Computed values

Crystal, Symmetry, System, Theory, CBM depth below vacuum [eV]
Sr4CaO5 (110), #87, "terminated by SrO over SrO and CaO, from the bulk band edges", r²SCAN, -0.13